Simulation summary

Fe8Ag in I4/mmm, #139 | SevenNet-l3i5 (machine-learned potential) | atomic volume 12.0 Å³/atom
Hf5MoNi4 in P4/mmm, #123 | HISS | atomic volume 16.4 Å³/atom